DFT results

compound	space group	system	method	remark	result	experimental value
P1 Pt2 Se15 Sn4 Ta2	Pm	intermediate pair configuration	HSE	doubtful: it includes the strain energy of another functional's geometry	interaction energy of the pair (negative for attraction) -0.342 eV	-
Si1 Zr8	I4/mmm	(001)-oriented surface, 6.3 Å thick	r²SCAN	-	surface energy 1.60 J/m2	-
stannite-type Cu2HgGeTe4	-	-	PET-OMat-S (machine-learned potential)	-	shear modulus (Hill average) 18.43 GPa; Young's modulus (Hill average) 48.73 GPa; elastic constant C11 61.70 GPa; elastic constant C12 39.07 GPa; elastic constant C13 37.89 GPa; elastic constant C33 58.10 GPa	-
Ag1 Au4 Sr2 Zn3	C222	nickel-for-zinc substitution (5-fold site), 1 of 9 replaced	DFT-LDA	doubtful: it includes the strain energy of another functional's geometry	substitution energy 0.77 eV	-
CsKNa2Te2	P-3m1	-	HSE	-	volume 37.9 Å³/atom	-
dimagnesium silicide	Fm-3m	(111)-oriented surface, 14.6 Å thick	HSE06@PBE	-	theoretical smallest direct gap 1.760 eV	bulk Mg2Si (antifluorite, Fm-3m): smallest direct gap 2.27 eV (E0 transition at k = 0, tentative assignment, electroreflectance)
Co1 Ge1 Ni1	P-62m	(10-10)-oriented surface, 11.4 Å thick	r²SCAN+rVV10	doubtful: it includes the strain energy of another functional's geometry	surface energy 1.73 J/m2	-
Ni5 Se2 Sn1	I4/mmm	-	r²SCAN+rVV10	-	density of states within about 0.2 eV of the Fermi level 0.584 states/eV per atom	-
α-V2O5	Pmmn	Te substituting for V, 1 in 8	PBEsol+U	-	net spin moment of the cell 1 μB; largest spin moment on one atom 0.735 μB	-
Au8 Sn1	I4/mmm	-	GGA-PBEsol	-	volume 17.6 Å³/atom	-
Cs2 F4 O2 Te1	C2/m	(010)-oriented surface, 6.3 Å thick	r²SCAN	-	electron affinity 1.90 eV	-
Ti2PdSi2	P4/mbm	(100) surface, 6.2 Å film	r²SCAN	-	mean distance to the nearest neighbour 2.464 Å; distance between the film's outermost nuclei 5.080 Å; shortest distance between two atoms 2.377 Å	-